With r2SCAN, we obtain for a Ga atom (bonded to 4 O; 3.78 Å from the defect) at interstitial H (charge -1; as H on metal; nearest metals Ga at 1.7 Å, Ga at 1.8 Å, Zn at 2.7 Å, Zn at 3.0 Å and Ga at 3.1 Å) in a-GaZnO (Ga:Zn = 2:1) (remark: not checked against measurements; a learned potential made the glass; usually not the lowest form at this charge; without the cell's charged background, about 0.2 eV higher per unit of positive charge; with the core hole its sign may differ) a Ga 1s binding energy shift without final-state effects, relative to the Ga average in the defect-free film of 0.09 eV and a change in the atom's initial-state Ga 1s binding energy on introducing the defect of -0.12 eV. Calculations on a Ga atom (bonded to 4 O; 3.88 Å from the defect) at an O vacancy (charge 0; the missing O was bonded to 3 Ga; nearest metals Ga at 1.6 Å, Ga at 1.6 Å, Ga at 2.9 Å, Zn at 3.7 Å and Ga at 3.7 Å) in amorphous Ga-Zn oxide (Ga:Zn = 5:1) with r2SCAN (remark: such values missed their lab check; a learned potential made the glass) yield a gallium-71 quadrupolar coupling C_Q of 11.3 MHz and an asymmetry parameter η of the electric field gradient tensor of 0.64. With LAK on r2SCAN geometries, we obtain for an In atom (bonded to 5 O; 3.64 Å from the defect) at interstitial H (charge -1; as H on metal; nearest metals Ga at 1.7 Å, In at 1.9 Å, Zn at 2.8 Å, Zn at 2.9 Å and Zn at 3.2 Å) in non-crystalline In–Ga–Zn oxide with [In]:[Ga]:[Zn] = 1:1:2 (remark: such values missed their lab check, which had only other elements; a learned potential made the glass; usually not the lowest form at this charge) a QCC C_Q for In-115 of 257 MHz. Calculations on the band of the B-O stretch of O bonded to B and Si (mixed with the B-O stretch of O bonded to B and Hf; one mode per cell) at the reacting site after the step B-O-H* + HfCl4 → B-O-HfCl3* + HCl (earlier: BCl3 binds at O-H and loses Cl as HCl, then H2O replaces the grafted group's Cl with OH, releasing HCl (twice)) on Q³ α-cristobalite SiO2(101) surface (4.9 SiOH nm⁻²) (A_cell = 1.6 nm²) with rev-vdW-DF2 (remark: the product may have lower forms) yield an average interatomic distance in the bonds that stretch of 1.356 angstrom. Calculations on a Pt dopant on an Al site in aluminum nitride (charge +1, spin 1, about C3v symmetry, nucleus: Pt with 4 N at 2.03 to 2.05 Å, part of the defect and with the most spin) with HSE06 (remark: transition-metal guests' couplings missed their lab check; much of the isotropic part may be the PAW potential's error; the orbital term is left out, and may be large) yield a principal component of A(¹⁹⁵Pt) with the smallest absolute value of -636 MHz, a middle-magnitude principal ¹⁹⁵Pt HFCC of -636 MHz, a largest-magnitude principal ¹⁹⁵Pt HFCC of -1350 MHz and a ¹⁹⁵Pt isotropic hyperfine constant from core spin polarization of -758 MHz. Calculations on Hf(HCl)NCl(ads) → HfNCl(ads) + HCl(ads) on mixed-terminated (Hf/N) HfN(100) with rev-vdW-DF2 (remark: freeing the products takes more than this barrier; a reactant or product has no intact minimum) yield a breaking Hf-Cl bond distance at the TS of 3.49 angstrom, a ν_imag of the transition state (magnitude, slab frozen) of 36 cm^-1, a net QTAIM charge on the adsorbate in the transition state of -0.89 e and a ZPE correction to Ea,fwd of -0.02 eV. Calculations on adsorbed SiClF3 on the silicon-terminated (210) surface of HfSi (indexed with b < c < a) with rev-vdW-DF2 yield a minimum adsorbate–surface F–Hf distance of 2.48 angstrom, a longest intra-adsorbate F-Si bond length of 1.61 angstrom and a r(Si–Cl) within the adsorbate of 2.00 angstrom. Calculations on the reaction CH3OH* → CH3* + OH* on Mo(110) precovered with 7.1 CO per nm² (1.12 nm² cell) with optB88-vdW//rev-vdW-DF2 (remark: the same calculation in rev-vdW-DF2 missed its lab check on clean surfaces' barriers; a lower path, on which other bonds change too, may exist) yield a reaction barrier measured from the adsorbed reactant of 1.22 eV, an activation energy of the reverse reaction from the separately adsorbed products of 2.63 eV and a transition-state energy relative to that on the clean surface, both referenced to the gas phase of -0.23 eV. Calculations on O_i near the a-ZrO2/a-Al2O3 interface (in amorphous Al2O3, 1.5 Å from interface 1, coordinated by 1 Al and 3 Zr in charge state +2 and by 3 Al and 1 Zr in charge state -2) with r2SCAN (remark: one site in one model; includes a wider rearrangement of the stack; not converged with the cell's size; the same calculation in HSE06 missed its lab check) yield a U_eff (q = -1) of -1.38 eV. With r2SCAN, we obtain for a Te dopant on an As site neighboring an As-site vacancy in gallium arsenide (in the most stable geometry along its diffusion pathway) (remark: a rival form or path lies close; this method missed its lab check) a lowest eigenvalue of the elastic dipole tensor in charge state -2, with the Fermi level at the VBM (positive for lattice expansion) of -7.3 eV, an intermediate principal component of the defect elastic dipole in charge state -2, Fermi energy at the valence-band maximum, positive for a defect that expands the host of 3.4 eV and a largest eigenvalue of the defect force-dipole tensor at charge -2, with the Fermi level at the valence band edge (positive when the defect expands the lattice) of 4.8 eV. Calculations on a shorted metal-ferroelectric-metal structure of Pca2_1 Hf0.5Zr0.5O2(001) with N-terminated TiN(111) as top and bottom electrodes (8 cation planes thick, ordered alloy, rock-salt TiN strained to fit the film, abrupt single-domain model, polarization counted from cubic fluorite, with 1/2 O added and 1/2 H added for each outermost cation at its top interface, at the bottom electrode) with PBEsol on r2SCAN+rVV10 geometries (remark: the same calculation in r2SCAN+rVV10 missed its lab check; an electrode reconstructed; includes any change in the interface's bonding) yield a change in electron barrier height on polarisation reversal (pointing away from the electrode minus towards it) of -2.09 eV. With r2SCAN+rVV10, we obtain for a surface Rh atom (bonded to H and 9 Rh; level with the adsorbate-free surface's top heavy atom; one of 6 alike) beside reacted SiH3(NEt2) (split into C4H10NSi (on Rh) and 3 × H (on Rh)) on clean (111) surface of rhodium (adsorbate coverage of 1.01 per nm²) (remark: other products may be lower) a d_Rh-H of 1.86 angstrom, a length of the shortest rhodium–rhodium bond of 2.61 angstrom and a length of the longest rhodium–rhodium bond of 2.74 angstrom. With RPBE ΔSCF on r2SCAN+rVV10 geometries, we obtain for a C atom (bonded to O and 2 C, and to Pd of the surface; C-O 1.32 Å, C-C 1.46 to 1.51 Å, C-surface Pd 2.19 Å) of intact adsorbed acetylacetone (enol) on clean (111) surface of palladium (adsorbate coverage of 0.95 per nm²) (remark: not checked against measurements) a core-level C 1s binding-energy shift (relative to C bonded to O and 2 C in gaseous Hacac, 1.25, 1.43 and 1.50 Å from its heavy neighbours, after adding the adsorbate-free surface's work function) of -2.08 eV. With HSE06, we obtain for the O_C defect near the polar-face SiO2/4H-SiC interface (C-terminated (000-1) 4H-SiC/SiO2 interface 2, site 3.6 Å from it on the 4H-SiC side, bonded to 4 Si) (remark: one site in one model; one charge is only metastable; this method missed its lab check) an ε_vert(-1 → 0) − E_VBM of 4H-SiC of 3.23 eV, an energy gained by relaxing the defect in charge state 0 from the geometry of charge state -1 of 0.17 eV and a mass-weighted displacement ΔQ between charge states 0 and -1 of 0.6 amu^½ Å. Calculations on an O atom (bonded to H and O; donating an H bond to O) of intact adsorbed H2O2 on bare m-ZrO2(-111) surface (adsorbate coverage of 0.75 per nm²) with PBEsol ΔSCF on r2SCAN+rVV10 geometries (remark: its lab check passed, but had no case like this; at best metastable, as a reacted form is lower; less sure, as electrons probably drifted into a level that the hole pulls down) yield a binding energy Eb of the oxygen 1s level with respect to the vacuum level of the surface without adsorbates (calibrated to one measured line) of 538.10 eV and an O 1s binding energy shift relative to the substrate peak of 2.76 eV. With rev-vdW-DF2, we obtain for interstitial fluorine just below the scandium-terminated (010) surface of ScSi (axes c < a < b, the most weakly bound atom of an adsorbed layer of 10.3 F atoms/nm² (6 per cell), with the others left on the surface, most stable site 2.15 to 4.3 Å deep) a smallest of the three fluorine vibration frequencies in the rigid-lattice approximation of 303 cm^-1, a F vib. freq. (fixed host, 2nd highest of 3 modes) of 332 cm^-1 and a F local vibrational mode (LVM) frequency, highest of three, host frozen of 358 cm^-1.